{"compound": "hydroxylated α-quartz SiO₂(0001) (9.7 geminal silanols/nm²)", "system": "etch step (*O)SiF3 + HBr(g) → *OH + SiBrF3(g) (HBr breaking the last Si-O back bond; once the site has reacted with 1 HF), simulation cell of 1.44 nm²", "method": "RPBE//r2SCAN+rVV10", "remark": "not checked against measurements", "adsorption energy ΔE_ads of the unreacted species (more negative = more strongly bound) [eV]": 0.09, "overall reaction energy (isolated reactants to isolated products) [eV]": -0.55, "relative energy of the adsorbed product state (separated reactants = 0) [eV]": -0.23, "desorption energy of the gas-phase product [eV]": -0.32}
{"compound": "amorphous InGaZnO4 (cooled at 3 K/ps)", "system": "O atom (bonded to 1 In, 1 Ga and 2 Zn; 3.80 Å from the defect) at an O vacancy holding one H (charge +1; as H on metal; the missing O was bonded to 3 Ga; nearest metals Ga at 1.6 Å, Ga at 2.1 Å, Ga at 2.7 Å, Ga at 2.8 Å and In at 3.3 Å)", "method": "HSE06 on r2SCAN geometries", "remark": "such values missed their lab check; a learned potential made the glass; includes a lasting rearrangement of the glass; the sign means little, as η is near 1", "¹⁷O quadrupole coupling constant (C_Q) [MHz]": -3.08}
{"compound": "Si(100)-(2×1), with one Cl on each dimer atom, after replacing 5.1 Cl per nm² by F", "system": "reaction Cl(surface) + HF(g) → F(surface) + HCl(g), 1.18 nm² cell", "method": "(RPA+rSE)@PBEsol//r2SCAN+rVV10", "remark": "r2SCAN+rVV10 missed its lab check on metals", "average ΔE of reaction over the coverage range from zero to the present coverage [eV]": -0.25}
{"compound": "Mo(NH₂)(HF)F(ads) on β-Mo₂N(001) (Mo/N-term.)", "method": "optB88-vdW//rev-vdW-DF2", "remark": "the same calculation in rev-vdW-DF2 missed its lab check", "ΔE_form (ref. Mo(s), HF(g), NH₃(g), H₂(g)) [eV]": -2.41}
{"compound": "a-HfO₂ (6.7 OH/nm²)", "system": "surface O atom (bonded to 2 H and Hf; donating 2 H bonds to O; 3.0 Å below the adsorbate-free surface's top heavy atom) beside intact adsorbed hexafluoroacetylacetone (enol), adsorbed at a surface density of 0.84 × 10¹⁴ per cm²", "method": "r2SCAN+rVV10", "remark": "one small patch, and a learned potential made the glass; at best metastable, as a reacted form is lower; a bond of the surface opens", "minimum O–H bond length [Å]": 0.97, "longest O–H bond length [Å]": 0.98, "d(O–Hf) [Å]": 2.35, "shortest donated H-bond distance d(H···O) [Å]": 1.78}
{"compound": "amorphous Si₃N₄ surface with 4.3 NH₂ nm⁻² and 4.3 NH nm⁻²", "system": "reaction N-H* + Ru(tmm)(CO)3 → N-Ru(CO)3(tmm·H)* (Ru(tmm)(CO)3 = tricarbonyl(trimethylenemethane)ruthenium) at a full inhibitor layer of butanoic acid (bound by nPrCOOH + NH2* → C4H7O2* + NH3; 4.3 per nm²), less one molecule per cell,, 1.16 nm² surface unit cell, gas-phase pressure of 10 Pa", "method": "transition-state theory on HSE06-D3(BJ)//r2SCAN+rVV10", "remark": "not checked against measurements; its edge-sharing tetrahedra may be unusually reactive; no saddle was found; one patch of a glass that a learned potential made; the product can fall back, so it assumes a further step that takes 1 s; the products lie above the transition state; the slab has a lower form; with estimated vibrations", "common logarithm of the net per-site reaction rate in s⁻¹ at 150 °C, competition from other reactions ignored": -32.0, "common logarithm of the net per-site reaction rate in s⁻¹ at 250 °C, competition from other reactions ignored": -28.5, "common logarithm of the net per-site reaction rate in s⁻¹ at 350 °C, competition from other reactions ignored": -26.1}
{"compound": "transition state in the aqueous cleavage of the Zn-O bond of Zn(OH)(H2O)2-OGa(OH)2(H2O) (a cluster model of an oxide of In, Ga, Zn or Sn, such as IGZO or ITO) by acid hydrolysis with H3O⁺", "system": "3 further explicit waters, etchant at 1 mol/L, hydrolysis; at this point: Zn-O breaks", "method": "B3LYP-D4/C-PCM", "length of the Zn–O bond to the leaving group [Å]": 3.178, "magnitude of the unstable-mode frequency [1/cm]": 55}
{"compound": "bare Mo(110)", "system": "HfCl4 adsorbed on a full inhibitor layer of (dimethylamino)trimethylsilane (bound by SiMe3(NMe2) → SiC5H14N* + ½ H2; 2.0 per nm²), 1.54 nm² cell, gas at 10 Pa", "method": "transition-state theory on r2SCAN+rVV10", "remark": "not checked against measurements; it binds more strongly between the inhibitors; with estimated vibrations", "base-10 logarithm of the equilibrium fractional coverage of the intact adsorbate at 250 °C, without reactions": -9.0}
{"compound": "amorphous In-Ga-Zn oxide (In:Ga:Zn = 5:1:3)", "system": "O atom (neighbours Ga at 1.90 Å (which has 5 O), Zn at 2.16 Å (4 O), In at 2.16 Å (5 O), Zn at 2.17 Å (5 O); 2.49 Å from the defect) at an O vacancy (charge +2; the missing O was bonded to 3 In and 1 Ga; nearest metals In at 2.3 Å, In at 2.3 Å, Ga at 2.5 Å, In at 2.6 Å and In at 3.4 Å)", "method": "HSE06 ΔSCF on r2SCAN geometries", "remark": "not checked against measurements; a learned potential made the glass; without the cell's charged background, about 0.2 eV higher per unit of positive charge", "oxygen 1s core-level binding energy minus its mean value in the film without defects [eV]": 0.24}
{"compound": "amorphous In-Ga mixed oxide with a molar In-to-Ga ratio of 3:1", "system": "O atom (bonded to 3 In at 2.02 to 2.21 Å), quenched, defect-free, sample ID 1", "method": "r2SCAN with semicore states", "remark": "such values missed their lab check; a learned potential made the glass", "¹⁷O quadrupole coupling constant (C_Q) [MHz]": 5.09}
{"compound": "bare (110)-oriented tungsten surface", "system": "ordered monolayer of the thiol C6H6S (R-SH → RS* + ½ H2, R = phenyl), areal density 4.04 nm⁻², 2-molecule supercell", "method": "rev-vdW-DF2", "remark": "not checked against measurements", "reaction energy per molecule relative to the uncoated surface and gas-phase molecules (negative = favorable) [eV]": -2.69, "ΔE_rxn per unit area (vs uncoated surface + gas, negative if exothermic) [eV/nm²]": -10.9, "bare-surface work function Φ_0 [eV]": 5.10}
{"compound": "fluorinated α-Al2O3(1-102), with 8.2 terminal F and 8.2 bridging F per nm²", "system": "etch step *AlF3 + HCl(g) → *AlF3-Cl + H (on 1 O) (HCl splitting its H-Cl bond), simulation cell of 1.22 nm²", "method": "RPBE//r2SCAN+rVV10", "remark": "not checked against measurements; a higher saddle may lie on the way; a lower path may exist; a surface atom is also pulled from its site; the saddle covers only a later part of the step; the surface is metastable, as it has a lower form", "E_act (adsorbed reactants → TS) [eV]": 2.29, "transition-state energy relative to the separated reactants [eV]": 2.48, "ΔE‡_overall (maximum of E_j − E_i with state j after state i) [eV]": 2.48}
{"compound": "a-TiO₂ (4.1 OH/nm²)", "system": "TiCl4 adsorbed on a full inhibitor layer of aniline (bound by aniline + OH* → C6H6N* + H2O; 2.7 per nm²), less one molecule per cell,, 1.46 nm² surface unit cell, gas-phase pressure of 10 Pa", "method": "transition-state theory on r2SCAN+rVV10", "remark": "not checked against measurements; one patch of a glass that a learned potential made; with estimated vibrations", "base-10 logarithm of the equilibrium fractional coverage of the intact adsorbate at 250 °C, without reactions": 0.0}
{"compound": "incoming O atom adsorbed on Ru(10-15) with 5.9 O per nm² already on the surface", "system": "in-plane cell area 1.69 nm²", "method": "rev-vdW-DF2", "remark": "this method missed its lab check on clean surfaces; the search may have missed a lower arrangement of the layer", "formation energy w.r.t. H₂O(g) + H₂(g) [eV]": 0.00}
{"compound": "the reaction PF2* → PF* + F* on Si-terminated NiSi2(111)", "method": "r2SCAN+rVV10//rev-vdW-DF2", "remark": "the same calculation in rev-vdW-DF2 missed its lab check", "activation barrier relative to the adsorbed reactant [eV]": 0.82}
{"compound": "substitutional nitrogen impurity (N_O) in amorphous In-Ga-Zn-O of composition In:Ga:Zn = 1:1:2", "system": "O site originally coordinated by two Ga at 1.80 and 1.88 Å and one Zn at 1.96 Å", "method": "DD-PBE0", "remark": "a learned potential made the glass; not checked against measurements, and a related check on crystals missed; a single hole may be bound too weakly; one site in one model", "effective U parameter (correlation energy) [eV]": 0.61}
{"compound": "gaseous GaF2Cl", "method": "HSE06-D3(BJ)//r2SCAN+rVV10", "remark": "only r2SCAN+rVV10 has a lab check's verdict", "association energy of two monomers per dimer, negative if bound [eV]": -1.64}
{"compound": "clean TiN(100) vs. a-SiO₂ with 4.1 OH/nm²", "system": "initial uptake of MoCl5 after the inhibitor benzotriazole (100 Pa; a layer with a one-molecule gap in each cell wherever it stays), precursor pressure of 10 Pa", "method": "transition-state theory on rev-vdW-DF2//r2SCAN+rVV10 (no better than guessing on published processes)", "remark": "this method missed its lab check on sticking probabilities; first steps on ideal surfaces, not a film's selectivity; one patch of a glass that a learned potential made; the limits are for a further step that takes 1 s or no time; the slab has a lower form; this approach missed its lab check on selectivity; uptake on SiO2 may be too low; uptake on TiN(100) is rough", "lower-bound log₁₀ uptake-rate ratio, TiN(100)/SiO₂, at 400 °C": -9.8, "upper limit of the base-10 logarithm of the uptake rate on TiN(100) relative to SiO₂ at 400 °C": -7.8}
{"compound": "nitrogen incorporated in place of oxygen in an amorphous In-Zn-O network (In-to-Zn ratio of 1 to 1)", "system": "fourfold O site in the pristine host with Zn at 1.97 Å and In at 2.17, 2.17 and 2.22 Å, E_F = E_C, ½N₂ and ½O₂ as references", "method": "DFT-HSE06", "remark": "a learned potential made the glass; not checked against measurements, and a related check on crystals missed; a single hole may be bound too weakly; one site in one model", "E_form, charge state 0 [eV]": 5.09}
{"compound": "wurtzite AlN with Sc on 41.7% of the cation sites", "system": "(0001) film at -3% biaxial strain, one quasi-random Al28Sc20N48 cell, uniform polarization reversal through the layered hexagonal structure", "method": "DFT-PBEsol", "remark": "not checked against measurements", "barrier height for polarization switching [meV per formula unit]": 337.2, "relative energy of the reversed state (initial state = 0, dopants not redistributed) [meV per formula unit]": -2.4}
{"compound": "bare (110) face of RuAl", "system": "surface Al atom (bonded to 6 Ru and 3 Al, and to 2 C and Co of the adsorbate; 0.2 Å below the adsorbate-free surface's top heavy atom) beside intact adsorbed CoCp(CO)2, adsorbed at a surface density of 1.00 × 10¹⁴ per cm²", "method": "r2SCAN+rVV10", "minimum Al–Ru bond length [Å]": 2.44, "longest Al–Ru bond length [Å]": 2.58, "length of the shortest aluminum–aluminum bond [Å]": 2.85, "largest bonded Al–Al distance [Å]": 2.93, "aluminum–carbon bond distance to the adsorbate [Å]": 2.26, "aluminum–cobalt bond distance to the adsorbate [Å]": 2.58}
{"compound": "gas-phase dissociative electron attachment e⁻ + ZnMe(tBu) → Zn(tBu)⁻ + CH3", "method": "B2GP-PLYP-D3(BJ)//ωB97X-D3(BJ)", "remark": "not checked against measurements", "thermochemical reaction threshold ΔE(0 K) [eV]": 2.04}
{"compound": "hydrogen interstitial defect in amorphous In-Ga-Zn oxide of metal composition In:Ga:Zn = 1:4:1", "system": "S7 (174-atom structural model)", "method": "DFT-r2SCAN", "remark": "a learned potential made the glass; the activation energy is too high, to judge by measurements", "long-range diffusion barrier relative to the most stable site, q = +1 [eV]": 1.24}